* initially bare Ge(100), with buckled dimers (p(2×2)), after adsorbing 6.3 Cl per nm², reaction Cl(g) → Cl(surface), 1.28 nm² cell: RPBE//r²SCAN+rVV10 (remark: r2SCAN+rVV10 missed its lab check on metals) average reaction energy from zero to this coverage -3.03 eV
* Br-substituted a-HfO2, 0.8 of the initial 6.7 OH per nm² exchanged for Br, reaction OH(surface) + HBr(g) → Br(surface) + H2O(g), surface area of 1.20 nm² per cell: rev-vdW-DF2//r²SCAN+rVV10 (remark: not checked against measurements; one patch of a glass that a learned potential made) average reaction energy from zero to this coverage -0.67 eV
* Cl-substituted β-Si3N4(10-10) (2.3 N nm⁻² removed from the bare surface, 3 Cl added per N removed), reaction N(surface) + 3 HCl(g) → 3 Cl(surface) + NH3(g), surface area of 1.32 nm² per cell: HSE06//r²SCAN+rVV10 (remark: not checked against measurements; a rebuilt layer, which a real surface needn't reach) average reaction energy from zero to this coverage -4.59 eV, interval-averaged reaction energy (coverage from 1.5/nm² to the current coverage) -2.95 eV
* initially bare amorphous InGaZnO4, after replacing 0.9 O per nm² by 2 F each, reaction O(surface) + F2(g) → 2 F(surface) + 1/2 O2(g), 1.16 nm² cell: HSE06//r²SCAN+rVV10 (remark: not checked against measurements; one patch of a glass that a learned potential made) average reaction energy from zero to this coverage -4.87 eV
* Si0.5Ge0.5(100)-(2×1), with one H on each dimer atom, after replacing 0.8 H per nm² by I, reaction H(surface) + 1/2 I2(g) → I(surface) + 1/2 H2(g), 1.23 nm² cell: rev-vdW-DF2//r²SCAN+rVV10 (remark: r2SCAN+rVV10 missed its lab check on metals; one random arrangement of the alloy) average reaction energy from zero to this coverage -1.04 eV
* initially bare Cu(110), after adsorbing 2.8 N per nm², reaction NH3(g) → N(surface) + 3/2 H2(g), 0.72 nm² cell: rev-vdW-DF2//r²SCAN+rVV10 (remark: r2SCAN+rVV10 missed its lab check) average reaction energy from zero to this coverage 1.65 eV
* initially bare Pd(110), after adsorbing 2.3 Cl per nm², reaction Cl(g) → Cl(surface), 0.86 nm² cell: RPBE//r²SCAN+rVV10 (remark: r2SCAN+rVV10 missed its lab check; its electronic state is in doubt; r2SCAN+rVV10's magnetism here may be an artefact) average reaction energy from zero to this coverage -2.80 eV
* initially bare bixbyite In2O3(111), after replacing 0.6 O per nm² by S, reaction O(surface) + H2S(g) → S(surface) + H2O(g), surface area of 1.78 nm² per cell: r²SCAN+rVV10 (remark: not checked against measurements) average reaction energy from zero to this coverage -1.36 eV
* clean TiN(100) surface after uptake of 16.8 Br atoms/nm², reaction HBr(g) → Br(surface) + 1/2 H2(g), surface area of 0.71 nm² per cell: RPBE//r²SCAN+rVV10 (remark: not checked against measurements; a rebuilt layer, which a real surface needn't reach; the slab may be too thin) average reaction energy from zero to this coverage -0.16 eV
* initially clean anatase TiO2(101) after adsorption of 5.2 HBr/nm², reaction HBr(g) → HBr(surface, split or whole), surface area of 1.16 nm² per cell: RPBE//r²SCAN+rVV10 (remark: not checked against measurements) average reaction energy from zero to this coverage -0.49 eV, interval-averaged reaction energy (coverage from 3.4/nm² to the current coverage) -0.51 eV
* silicon (100) surface, initially bare with p(2×2) buckled dimers, with 6.8 × 10¹⁴ Cl atoms/cm² adsorbed, reaction 1/2 Cl2(g) → Cl(surface), surface area of 1.18 nm² per cell: RPBE//r²SCAN+rVV10 (remark: r2SCAN+rVV10 missed its lab check on metals) average reaction energy from zero to this coverage -2.36 eV, interval-averaged reaction energy (coverage from 5.1/nm² to the current coverage) -2.34 eV
* hydroxylated α-Al2O3(0001), with 15.3 bridging OH per nm², after replacing 0.7 OH per nm² by Br, reaction OH(surface) + HBr(g) → Br(surface) + H2O(g), 1.37 nm² cell: r²SCAN+rVV10 (remark: not checked against measurements) average reaction energy from zero to this coverage 0.34 eV
* F/Al(100) with 25.1 F atoms nm⁻² adsorbed on the originally clean surface, reaction F(g) → F(surface), surface area of 1.27 nm² per cell: RPBE//r²SCAN+rVV10 (remark: r2SCAN+rVV10 missed its lab check; a rebuilt layer, which a real surface needn't reach) average reaction energy from zero to this coverage -5.34 eV
* initially bare W(110), after adsorbing 7.1 F per nm², reaction F(g) → F(surface), 0.85 nm² cell: rev-vdW-DF2//r²SCAN+rVV10 (remark: r2SCAN+rVV10 missed its lab check) average reaction energy from zero to this coverage -5.14 eV
* AlN(0001) with 75% of the surface Al atoms terminated by NH2 and 25% by NH3, after replacement of 3.0 NH2/nm² with Cl, reaction NH2(surface) + HCl(g) → Cl(surface) + NH3(g), surface area of 1.00 nm² per cell: RPBE//r²SCAN+rVV10 (remark: not checked against measurements; the polar slab has an unscreened field) average reaction energy from zero to this coverage -0.94 eV, interval-averaged reaction energy (coverage from 1.0/nm² to the current coverage) -0.87 eV
* initially bare Mo(110), after adsorbing 3.6 Br per nm², reaction Br(g) → Br(surface), 0.84 nm² cell: rev-vdW-DF2//r²SCAN+rVV10 (remark: r2SCAN+rVV10 missed its lab check) average reaction energy from zero to this coverage -4.08 eV